Crystal, Symmetry, Case, Method, Remark, Result
GaInSeTe, No. 156, "two-dimensional structure, number of layers: 2", GLLB-SC, -, computed smallest direct gap 1.129 eV
N2TaV, No. 44, -, DFT (PBEsol), -, lattice constant a 2.849 Å; lattice constant b 5.506 Å; lattice constant c 4.897 Å; density 11.24 g/cm³; mean distance to the nearest neighbour 2.122 Å; shortest distance between two atoms 2.122 Å
GaHf2Si, No. 31, -, PET-OMat-S (machine-learned potential), without LO-TO splitting, highest zone-center phonon frequency 358 cm-1
GeSi3O8, P2/m, "Bi substituting for Si (site 2 of 2), 1 in 12", PBEsol+D3(BJ), doubtful: it includes the strain energy of another functional's geometry, substitution energy 8.91 eV
Ba2O6SnTi, No. 225, -, rigid-ion Morse (force field), -, volume 13.4 Å³/atom
SnGe2Si3N8, C2, "Ga substituting for Si (site 2 of 2), 1 in 6", PBE+D3, doubtful: it includes the strain energy of another functional's geometry, substitution energy 2.90 eV
Co2NiSi6, No. 164, -, DFT (PBE), -, lattice constant a 3.791 Å; lattice constant c 9.349 Å; density 4.925 g/cm³; mean distance to the nearest neighbour 2.304 Å; shortest distance between two atoms 2.285 Å
TiSiO4 (titanium orthosilicate), No. 65, -, r2SCAN meta-GGA, -, highest zone-centre vibration of the computed cell 874.4 cm⁻¹
Ba6N2AsP, Fm-3m, -, DFT (PBEsol), -, formation energy -0.76 eV/atom
FeMn, No. 123, -, DFT-LDA, doubtful, density of states within about 0.2 eV of the Fermi level 1.502 states/eV per atom; mean Fermi velocity 3.253 10⁵ m/s
GeS2 (germanium disulfide), No. 154, "(0001) slab, film thickness 9.2 Å", HSE06 hybrid DFT, -, computed smallest direct gap 2.417 eV
AlInN5Sc3, No. 44, -, DFT (PBEsol), -, formation energy -1.42 eV/atom
BC8 germanium, -, -, optB86b-vdW, doubtful, density of states within about 0.4 eV of the Fermi level 0.190 states/eV per atom
MnP-type nickel monosilicide (0 0 1), No. 62, film thickness 5.5 Å, DFT (PBEsol), -, mean distance to the nearest neighbour 2.222 Å; distance between the film's outermost nuclei 3.862 Å; shortest distance between two atoms 2.198 Å
ZrTiSi4, Amm2, "neutral Si vacancy (site 4 of 4), 30-atom cell", DFT (PBEsol), -, mean outward shift of the defect site's first shell of neighbours -0.031 Å; largest shift of a host atom 0.093 Å
Al3SSe2, -, two-dimensional structure, SCAN, -, electron affinity 3.84 eV